Na2HfSe3 (space group No. 12) was studied in HSE06+D3, where its net spin moment equals 0.00 μ_B/atom.
BaCuBSe3 (space group P21/c) was studied in r2SCAN, where its net spin moment equals 0.00 μ_B/atom.
Within r2SCAN, Gd2NiSi2 (space group No. 12) (remark: the magnetic order is undecided) is found to have a net spin moment of 3.00 μ_B/atom.
Eu3(PO4)2 (space group No. 164) was studied in r2SCAN+rVV10, where its net spin moment equals 1.62 μ_B/atom.
PaGeO4 (space group No. 141) was studied in r2SCAN (remark: the magnetic order is undecided), where its net spin moment equals 0.17 μ_B/atom.
Lu2ZrRh3 (space group No. 164) was studied in PBE, where its net spin moment equals 0.00 μ_B/atom.
Within r2SCAN, Rb3NaHf2S6 (space group No. 12) is found to have a net spin moment of 0.00 μ_B/atom.
Within PBE, KNaCr2F6 (space group Pc) is found to have a net spin moment of 0.80 μ_B/atom.
Within r2SCAN, NaScF4 (space group No. 13) is found to have a net spin moment of 0.00 μ_B/atom.
Within r2SCAN+rVV10, PdS (space group No. 123) is found to have a net spin moment of 0.00 μ_B/atom.
CaOsB (space group No. 194) was studied in r2SCAN, where its net spin moment equals 0.00 μ_B/atom.
Sr2SbI (space group No. 166) was studied in PBE, where its net spin moment equals 0.00 μ_B/atom.
Within HSE06, half-Heusler LiZnAs (space group No. 216) is found to have a net spin moment of 0.00 μ_B/atom.
Ag7V2O2Br9 (space group No. 71) was studied in r2SCAN+U+rVV10, where its net spin moment equals 0.00 μ_B/atom.
Within r2SCANh, RbHg2F6 (space group No. 83) is found to have a net spin moment of 0.00 μ_B/atom.
Within r2SCAN+rVV10, Zn(OH)2·3H2O (space group P1) is found to have a net spin moment of 0.00 μ_B/atom.
AgAuSe (space group Pbcm) was studied in r2SCAN+rVV10, where its net spin moment equals 0.00 μ_B/atom.
LiY2PO6 (space group No. 14) was studied in r2SCAN, where its net spin moment equals 0.00 μ_B/atom.
MnCrO4 (space group P-1) was studied in r2SCAN+U (remark: the magnetic order is undecided), where its net spin moment equals 0.83 μ_B/atom. Measurements on Mn0.5Cr0.5O2 (alloy, orthorhombically distorted rutile, CaCl2 type, Pnnm) find a saturation moment per atom of 0.107 μB.
Ag7O8(NO3) (space group No. 42) was studied in r2SCAN, where its net spin moment equals 0.00 μ_B/atom.
GdMg5Ag4 (space group No. 12) was studied in r2SCAN (remark: the magnetic order is undecided), where its net spin moment equals 0.00 μ_B/atom.
Within r2SCAN, YHfTaO6 (space group No. 9) is found to have a net spin moment of 0.00 μ_B/atom.
HfNi4Al8 (space group No. 139) was studied in r2SCAN, where its net spin moment equals 0.00 μ_B/atom.
Within PBE, C14 VBe2 (space group P63/mmc) is found to have a net spin moment of 0.00 μ_B/atom.
K2CrCl4 (space group No. 64) was studied in r2SCAN, where its net spin moment equals 0.57 μ_B/atom.
LaZnSbO (space group No. 129) was studied in r2SCAN, where its net spin moment equals 0.00 μ_B/atom.
Within PBE, Cs2CdCl4 (space group No. 12) is found to have a net spin moment of 0.00 μ_B/atom.
Within r2SCAN, Co2OsPd2 (space group No. 194) is found to have a net spin moment of 0.00 μ_B/atom.
MgHfF6 (space group No. 148) was studied in r2SCAN, where its net spin moment equals 0.00 μ_B/atom.
Cu3PSeS3 (space group No. 31) was studied in HSE06, where its net spin moment equals 0.00 μ_B/atom.
Within r2SCAN+rVV10, Co2CrAl (space group Fm-3m) is found to have a net spin moment of 0.75 μ_B/atom. As measured, it has a saturation moment per atom of 0.325 μB (approximate value, sample possibly site-disordered).
Within PBE, Ho2TmNbO7 (space group No. 8) (remark: 4f moments left out) is found to have a net spin moment of 0.00 μ_B/atom.